Crystal; Symmetry; Theory; Remark; Formation energy [eV/atom]
InGa2As2Sb; #8; PBEsol+D3(BJ); doubtful: it includes the strain energy of another functional's geometry; -0.10
Hf2ReS3Te3; P3m1; LDA; -; -0.89
glaserite-type K3LuV2O8; -; r2SCAN+D3(BJ)-ATM; -; -2.82
CaMn2Sb2 (calcium manganese antimonide); #11; PET-OMat-S (machine-learned potential); doubtful: it relaxed to a cell whose proportions differ from the given one's by over 8%; -0.28
Mg2SiGeSb4; #82; LDA; -; -0.02
CoNi3Ag2; P2/m; AM05; doubtful: it includes the strain energy of another functional's geometry; 0.26
Sr3Ta2O8; R-3m; LDA; -; -3.48
Sr2BeAs2 (strontium beryllium arsenide); #36; PBEsol; -; -0.89
Cd6TeS5; #8; PBEsol+D3; -; -0.51
intermetallic VIr3; #194; MS-B86bl; doubtful: it includes the strain energy of another functional's geometry; -0.55
Mg4Cd2Te3S3; #1; LDA; doubtful: it includes the strain energy of another functional's geometry; -0.93
Ti5MoSi2; P-4m2; OFR2; doubtful: it includes the strain energy of another functional's geometry; -0.45
intermetallic Mn2CoGa; #216; SevenNet-l3i5 (machine-learned potential); -; -0.07
AlB3PAs3; Pm; HSE06; -; -0.06
YCu3Sb2 (yttrium copper antimonide); #164; PET-OMAD-S (machine-learned potential); -; -0.33
In3WTe2; I4/mmm; PBEsol; -; 0.48
Ga5PAs3Sb; #44; LDA; -; -0.29
Ba2LuTaO6 (barium lutetium tantalum oxide); #225; r2SCAN; -; -3.49
AsP5; #8; rVV10; -; 0.03
ordered Sn2Se2.5S0.5; #10; rVV10; -; -0.40
Zr2NiSi2 (zirconium nickel silicide); #71; LDA; doubtful: it includes the strain energy of another functional's geometry; -0.96
Rb2NaAsF6; #225; PBEsol; -; -2.54
Cs2TaOBrCl4; #107; r2SCAN; -; -2.14
Cd2Zn5S4Se3; #160; SOGGA; doubtful: it includes the strain energy of another functional's geometry; -0.62